Simulation summary

2×1 dimer-reconstructed diamond(100) surface, one H per dimer atom, etch step H2O2(g) → H2O (near the surface, with no covalent bond to it) + O (on a further C and a further H), with the surface's C-H parted (the first reaction of H2O2 near the C-C back bond of (*C)2(*CH)CH), in-plane supercell area: 1.01 nm2 by transition-state theory on rev-vdW-DF2//r2SCAN+rVV10 (remark: r2SCAN+rVV10 missed its lab check on barriers; another bond may react more easily; its electronic state is in doubt) -> log10 of the rate in s⁻¹ at which a free site reacts over the barrier with the gas at 1 Torr, 25 °C -16.1, log10 of the rate in s⁻¹ at which a free site reacts over the barrier with the gas at 1 Torr, 250 °C -8.0, log10 of the rate in s⁻¹ at which a free site reacts over the barrier with the gas at 1 Torr, 600 °C -3.3, log10 k_ads→TS (s⁻¹) at 25 °C, adsorbed state as reactant -8.9, log10 k_ads→TS (s⁻¹) at 250 °C, adsorbed state as reactant 0.0
TiN (space group Fm-3m), open step along [11-2] on the Ti-ended (111) surface, unreconstructed, one layer high, from the vicinal (243) surface with terraces 8.9 Å wide, second lowest-energy edge termination in PBEsol at midway chemical potentials, whose least coordinated atom is Ti with 2 neighbours, stoichiometric, for the N atom with 5 neighbours within 2.53 Å by DFT-PBEsol -> displacement u_⊥ from the bulk lattice site (normal to the vicinal plane, positive outwards) 0.05 Å, average change from bulk in the lengths of bonds to neighboring atoms -2.1 %